According to PBEsol, the beta-elemental tin(110) surface (space group I41/amd) (t_film = 4.1 Å) has an average distance from each atom to its closest neighbor of 2.916 Å, a film thickness (nucleus to nucleus) of 1.913 Å and a smallest interatomic separation of 2.916 Å.

According to PBE, the TaNb(010) surface (space group Cmme) (t_film = 4.7 Å) has an average distance from each atom to its closest neighbor of 2.708 Å, a film thickness (nucleus to nucleus) of 2.169 Å and a smallest interatomic separation of 2.687 Å.

At the PBEsol level, a (11-20) film of CdZnS2 (about 8 Å thick (on the ordered crystal's own axes), with Te for the outermost S) shows an average distance from each atom to its closest neighbor of 2.372 Å, a vertical distance between the top and bottom atoms of 7.430 Å and a d_NN between a substituted site and the rest of the film of 2.559 Å.

At the PBE level, the (101) surface of CuAl2-type CrSb2 (space group I4/mcm) (8.6 Å film) shows an average distance from each atom to its closest neighbor of 2.749 Å, a film thickness (nucleus to nucleus) of 7.073 Å and a smallest interatomic separation of 2.717 Å.